First-principles data

- monoclinic MnS2Zn (Cm, no. 8), -0.75% biaxial strain in the (010) plane: DFT-PBEsol longest Mn bond length in the first coordination shell 2.361 Å, out-of-plane strain ε⊥ for the (010) orientation 0.711 %